Simulation summary

| Crystal | Space group | Case | Theory | Work function [eV] |
|---|---|---|---|---|
| KCuAu4 | Cmmm | (110) facet | DFT (r2SCAN) | 3.01 |
| DyCo2B2 | I4/mmm | (001) facet, alternate slab termination, spin-restricted | DFT (r2SCAN) | 2.00 |
| MnRhGe | Pnma | (201) facet | DFT (r2SCAN) | 4.39 |
| Ti5Ge4 | Pnma | (021) facet | DFT (r2SCAN) | 4.12 |
| LaCu4P3 | P4/nmm | (103) facet | DFT (r2SCAN) | 3.59 |
| Sc6Ta2C7 | C2/m | (221) facet | DFT (r2SCAN) | 3.86 |
| Mn3Ir | P63/mmc | (10-10) facet | DFT (r2SCAN) | 4.27 |
| TiB4 | C2/m | (001) surface | DFT (r2SCAN) | 4.91 |
| Mg3Zr4N7 | C2/m | (401) facet | DFT (r2SCAN) | 2.44 |
| Zr2S | P63/mmc | (20-21) facet | r²SCAN+rVV10 | 4.07 |
| B20 PtGa | - | (100) facet | DFT (r2SCAN) | 4.62 |
| ZrTaVCo3Sn2Bi | Cm | (010) facet, spin-unpolarized | DFT (r2SCAN) | 4.33 |
| Ta2Se | P4/ncc | (001) facet | r²SCAN+D4 | 3.72 |
| Ti4ON | P-3m1 | (01-13) facet | DFT (r2SCAN) | 3.81 |
| TiNbN2 | P4/mmm | (110) facet | DFT (r2SCAN) | 2.91 |
| Cu12Al | Im-3 | (111) facet | DFT (r2SCAN) | 4.55 |